DFT results

PBEsol gives Ba₃SrNb₂O₉ (P3̄m1, #164) (+4.5% shear strain between [0001] and [11-20]) (remark: doubtful) a hole effective mass mh* harmonically averaged over directions of 1.955 m₀.